Computed values

| crystal | case | theory | remark | result |
|---|---|---|---|---|
| gas-phase reaction Sc(mmp)3 → Sc(mmp)2 + mmp | mmp: 1-methoxy-2-methyl-2-propoxo | a collision-limit estimate on ωB97M-V//PBE0-D3(BJ) | not checked against measurements | log10 of an upper bound on the high-pressure rate constant in s⁻¹ (200 °C) -39.4; log10 of an upper bound on the high-pressure rate constant in s⁻¹ (300 °C) -28.8; log10 of an upper bound on the high-pressure rate constant in s⁻¹ (400 °C) -21.3 |
| anatase cell of 8 TiO2 units with 4 Ga and 4 Sb occupying Ti positions | minimum-energy configuration among those examined, no residual stress, sp. gr. P2/c | r2SCAN+rVV10 | not checked against measurements | share of O in the valence band edge 0.97; share of O in the conduction band edge 0.40; share of Sb in the conduction band edge 0.31; share of Ga in the conduction band edge 0.29 |
| (3 OH + H2O)/GaN(0001) with one adsorbate atop every surface Ga | band of the O-H stretch of hydrogen-bonded OH2 bonded to Ga (the 2nd highest in wavenumber of 5 such; one mode per cell), computational cell 1.0 nm² in area | rev-vdW-DF2 | the slab has an unscreened polarization field | mean length of the stretching bonds 1.021 Å |
| OH-terminated 4H-SiC(0001) (one OH per surface Si atom) | C atom (bonded to 3 H and Al; one of 2 alike) of intact adsorbed AlMe2Cl, 1.02 nm⁻² coverage | r2SCAN+rVV10 | an idealized termination | shortest bond length C-H 1.09 Å; longest bond length C-H 1.10 Å; bond length C-Al 1.95 Å; height above the adsorbate-free surface's top heavy atom 2.7 Å |
| pair of neutral Ga and W atoms in vacuum | zero of energy at infinitely separated atoms, lowest electronic state obtained | scalar-relativistic LDA | not checked against measurements; lacks spin-orbit coupling, which matters here | interaction energy (1 Å apart) 166.8 eV; interaction energy (1.1 Å apart) 104.4 eV; interaction energy (1.2 Å apart) 65.72 eV; interaction energy (1.3 Å apart) 41.37 eV; interaction energy (1.4 Å apart) 25.92 eV; interaction energy (1.5 Å apart) 15.97 eV |
| a-InGaZnO4 | O atom (bonded to 3 In and 1 Zn; to 2 In and 1 Zn without the defect; 2.51 Å from the defect) at interstitial H (charge -1; as H on metal; nearest metals In at 1.9 Å, In at 2.2 Å, Ga at 2.6 Å, Ga at 2.6 Å and Zn at 2.8 Å) | HSE06 on r2SCAN geometries | such values missed their lab check; a learned potential made the glass; usually not the lowest form at this charge | quadrupole coupling C_Q of ¹⁷O 2.05 MHz |
| free-standing (110) slab of tetragonal (P42/nmc) ZrO2 with 6 cation layers | Miller indices referred to a 3.6 × 3.6 × 5.2 Å cell, 1 HCl adsorbed per 26 Å² surface cell on each side | r2SCAN+rVV10 | not checked against measurements; the film left that phase as it relaxed, and what it became depends on the search | mean bond length of Cl bound to 2 cations (at the surface) 2.63 Å; mean Bader charge of Cl bound to 2 cations (at the surface) -0.66 e; mean bond length of O bound to 2 cations (at the surface) 1.98 Å; mean Bader charge of O bound to 2 cations (at the surface) -1.22 e; mean bond length of O bound to 3 cations (at the surface) 2.10 Å; mean Bader charge of O bound to 3 cations (at the surface) -1.31 e |
| SrHfO3 (perovskite, 8 f.u.) with 1 N-for-O and 1 F-for-O substitutions | minimum-energy configuration among those sampled, fully optimized, P1 symmetry, a ≤ b ≤ c in pseudocubic notation, monodomain, clamped-cell response at 0 K | LDA | the same calculation in r2SCAN+rVV10 missed its lab check | mean static permittivity 26.8; static permittivity along a 27.4; static permittivity along b 26.0; static permittivity along c 27.0 |